At the r2SCAN level, Ca8 Mg2 Pt1 (space group C2/m) shows a main component V<sub>zz</sub> of the EFG tensor at Mg of -0.47 ×10²¹ V/m², a Mg quadrupolar asymmetry parameter η<sub>Q</sub> of 0.91, a Mg quadrupolar coupling constant C<sub>Q</sub> (absolute value) of 2.26 MHz and a maximum magnesium nuclear quadrupole resonance (NQR) frequency of 0.607 MHz.

According to r2SCAN, Ga1 Hf1 Mn4 (space group F-43m) has a compression modulus of 82 GPa.

According to r2SCAN+rVV10, Gd6FeBi2 (space group P-62m) has a reflectance dip wavelength of 490 nm and a reflectance R(λ<sub>dip</sub>) of 38 %.

According to r2SCAN+rVV10, C<sub>13</sub>H<sub>11</sub>ClN<sub>2</sub>O<sub>2</sub> (space group P-1) has a splitting of the top two valence bands of 0.01 eV.

According to r2SCAN, Ba2 Mg1 Pt4 Sb3 (space group P-4m2) has a reflectance at 450 nm of 38 %, a reflectance at 550 nm of 52 %, a reflectance at 633 nm of 51 % and a reflectance at 650 nm of 51 %.

According to r2SCAN+rVV10, Ag1 Ce1 Eu1 Te3 (space group Cmcm) has a shortest Ag–Te bond length of 2.79 Å, a shortest Ce–Te bond length of 3.19 Å and a shortest Eu–Te bond length of 3.29 Å.

At the r2SCAN+rVV10 shifted to the HSE06 gap level, Fr2 Mn1 S2 (space group Ibam) shows a refractive index in the long-wavelength limit of 2.06, an electronic part of the relative permittivity (ε<sub>el</sub>) of 4.25, a refractive index at 589 nm of 2.15, a zero-frequency electronic birefringence Δn(0) of 0.109, a birefringence Δn at 589 nm of 0.134 and an Abbe number of 15.

At the r2SCAN+rVV10 level, C<sub>5</sub>H<sub>5</sub>NS (space group P2<sub>1</sub>/c) shows an avg. Bader vol. (C) of 10.4 Å3, an avg. Bader vol. (H) of 5.2 Å3, an avg. Bader vol. (N) of 13.3 Å3 and an avg. Bader vol. (S) of 31.2 Å3.

According to r2SCAN+rVV10, La2YTe4 (space group Imma) has a V/N of 36 Å3/atom.

At the r2SCAN+rVV10 level, C<sub>10</sub>H<sub>15</sub>CuN<sub>3</sub>O<sub>4</sub> (space group P-1) shows a shortest N–H bond length of 1.02 Å, a shortest H–C bond length of 1.08 Å, a shortest C–O bond length of 1.26 Å, a shortest N–C bond length of 1.33 Å and a shortest Cu–O bond length of 1.96 Å.

According to r2SCAN, Ga1 Pt6 Y1 (space group P4/mmm) (remark: metallic, and in good metals electrons carry most of the heat) has a K/μ of 3.21, a longitudinal wave speed c<sub>L</sub> of 4.14 km/s, a transverse speed of sound of 1.94 km/s, an average speed of sound of 2.18 km/s, a Debye temperature (Θ<sub>D</sub>) of 258 K and a minimum lattice thermal conductivity of 0.70 W/(m K).

At the r2SCAN+rVV10 level, C<sub>28</sub>H<sub>24</sub>N<sub>6</sub> (space group P-1) shows a splitting of the top two valence bands of 0.00 eV.

According to r2SCAN+rVV10, Li2Tl3InBr6 (space group C2/m) has a formation enthalpy of -1.1 eV/atom.

According to HSE06, K2 Np1 Pa1 Se4 (space group P2/m) has a calculated band-gap energy of 0.0 eV.

According to HSE06, AgNbTe2 (space group Cm) has a calculated E<sub>g</sub>^SOC of 0.00 eV.

According to r2SCAN+rVV10, ThSbTe (space group P4/nmm) has an avg. Bader vol. (Th) of 23.6 Å3, an avg. Bader vol. (Sb) of 29.2 Å3 and an avg. Bader vol. (Te) of 36.6 Å3.